[r2SCAN with HSE06 band edges] rutile MgF2 (P42/mnm), interstitial W (remark: a lower state may be missing; a charge may not be stable; a further charge may be stable): lowest value of q among the stable charge states = -2 e
[ωB97X-D3(BJ)] gaseous Ti(NMe2)3(O2CH)⁻, doublet, anion of: tris(dimethylamido)(formato)titanium: maximum N-Ti-O angle = 157 deg, oxygen–titanium–oxygen angle = 57 deg
[HSE06-D3(BJ)//r2SCAN+rVV10] α-cristobalite SiO2(101) with 4.9 single silanols per nm², reaction Ga-O-H* + ZrCl4 → Ga-O-ZrCl3* + HCl (next cycle's ligand exchange; following O-H* + GaMe3 → O-GaMe2* + CH4 and then O-GaMe2* + H2O → O-GaMe(OH)* + CH4 and then O-GaMe(OH)* + H2O → O-Ga(OH)2* + CH4; the grafted Ga is bonded to one O and one OH of the surface), 1.63 nm² cell (remark: the starting surface has a lower form): lowest unoccupied eigenvalue of the final-state slab (E_vac = 0, any gas-phase product removed) = -2.73 eV
[RPBE] lone Ti atom adsorbed on Ag(111) with both in-plane lattice constants expanded by 1.5% (remark: not checked against measurements): adatom migration barrier for hopping in the most favorable direction = 0.016 eV
[LAK on r2SCAN geometries] amorphous In-Ga-Zn-O (In:Ga:Zn = 5:1:3), O atom (bonded to 3 In; 3.25 Å from the defect) at interstitial H (charge +1; as a hydroxyl; nearest metals In at 2.5 Å, Ga at 2.5 Å, Zn at 2.9 Å, In at 2.9 Å and In at 3.1 Å) (remark: such values missed their lab check; a learned potential made the glass; includes a lasting rearrangement of the glass): oxygen-17 quadrupolar coupling C_Q = 4.02 MHz
[r2SCAN meta-GGA] an As vacancy near the interface of Al2O3 on In-terminated InAs(001), 5.1 Å into the InAs from interface 1, the upper cation-terminated (001) face of InAs against Al2O3, at a site bonded to 4 In (remark: one site in one model; the defect moves or rebonds away from this site; the same calculation in HSE06 missed its lab check): U_eff = E(q+1) + E(q−1) − 2E(q) at q = -2 = -0.03 eV
[r2SCAN+rVV10 with HSE06 band edges] BiSbTe3 (P2/m, #10), interstitial argon atom (Ar_{i}), an ordered alloy, with the pure elements as reservoirs (remark: an unsure finite-size correction; a lower state may be missing; not converged with the cell's size; not checked against measurements): formation energy with the Fermi level at midgap = 1.85 eV, energetically most favorable charge state, Fermi level halfway between VBM and CBM = 0.00 e
[LAK on r2SCAN geometries] amorphous In-Ga-Zn-O (In:Ga:Zn = 1:2:1), Zn atom (bonded to 4 O at 1.91 to 1.97 Å), defect-free, quenched sample 6 (remark: such values missed their lab check; a learned potential made the glass; the sign means little, as η is near 1): ⁶⁷Zn quadrupolar coupling constant C_Q = 15.4 MHz
[RPBE] AlN (P6_3mc, #186), ordered alloy formed by replacing 1 out of every 8 N atoms with Bi, wurtzite structure, neutral Al8N7Bi cell of symmetry P3m1: mean lattice parameter ⟨a⟩ (host-cell basis) = 3.318 Å, average c-axis length normalized to the host unit cell = 5.336 Å
[r2SCAN with semicore states] indium gallium oxide (amorphous, 2 In per 1 Ga), O atom (bonded to 3 In and 1 Ga at 1.96 to 2.28 Å), defect-free, quenched sample 4 (remark: such values missed their lab check; a learned potential made the glass): oxygen-17 quadrupolar coupling C_Q = -2.16 MHz
[r2SCAN meta-GGA] La interstitial in a-Si4O5N2, charge +2, Fermi level at mid-gap, mean over cells' lowest sites (remark: not checked against measurements; a learned potential made the glass; charge or spin leaves the guest in some cells): solution energy with bulk lanthanum as the reference state = -1.15 eV, solution energy relative to a free La atom = -5.08 eV
[r2SCAN-D4//ωB97X-D3(BJ)] gas-phase dissociative ionization e⁻ + La(NH2)(OiPr)2 → La(OiPr)2 + NH2⁺ + 2 e⁻ (remark: not checked against measurements): thermochemical reaction threshold ΔE(0 K) = 14.69 eV
[r2SCAN on HSE06 geometries] C (Fd-3m), Be on C's site next to O on C's site, charge +1, spin 1/2, about Cs symmetry, nucleus: O with 3 C at 1.59 to 1.61 Å and 1 Be at 1.64 Å, part of the defect, 2.73 Å from the atom with the most spin: oxygen-17 quadrupole coupling constant (QCC) = 8.30 MHz, spin density integrated over the atom's Voronoi cell = 0.007 electrons
[r2SCAN ΔSCF on r2SCAN+rVV10 geometries] amorphous Al2O3 with 7.2 OH per nm², surface O atom (bonded to H and Al, and to Zn of the adsorbate; 0.5 Å below the adsorbate-free surface's top heavy atom) beside the adsorbed product of the step O-H* + ZnEt2 → O-ZnEt* + C2H6, coverage 0.90 per nm² (remark: its lab check passed, but had no case like this; one small patch, and a learned potential made the glass; the surface is metastable, as it has a lower form; the product may have lower forms): BE(O 1s) relative to E_vac of the surface prior to adsorption (single-line experimental calibration) = 537.65 eV, O 1s CLS relative to the substrate component = 1.62 eV, O 1s XPS shift due to initial-state effects, measured from the substrate's own peak = 0.96 eV, final-state component of the O 1s CLS (referenced to the substrate line) = 0.66 eV
[DFT (PBEsol)] amorphous InGaZnO4 surface model (OH coverage = 6.9 nm⁻²), band of the Al-O stretch of OH bonded to Al, Ga and In (mixed with the Ga-O stretch of O bonded to Al, Ga and In; 2 modes per cell) at the reacting site after the step O-H* + O-AlMe2* → (O)2AlMe* + CH4 (earlier: AlMe3 monomer binds at O-H and loses Me as CH4), 1.2 nm² cell (remark: not checked against measurements; one small patch, and a learned potential made the glass; another conformer than in r2SCAN+rVV10; the product may have lower forms; rough, from few k-points): IR band intensity per simulation cell (sum over both field directions parallel to the surface) = 320 km/mol
[r2SCAN-D4/SMD//B3LYP-D4 with 12 explicit outer waters] the aqueous equilibrium [Zr(H3SiO4)2(OH)2(H2O)3] ⇌ [Zr(H3SiO4)2(OH)3(H2O)]⁻ + H2O + H⁺, ligand, in any protonation state: silicate (remark: the same calculation in ωB97M-V/SMD missed its lab check; the method's mean absolute error on like measurements is 2.6 log units): negative base-10 logarithm of the acid dissociation constant at 25 °C = 4.6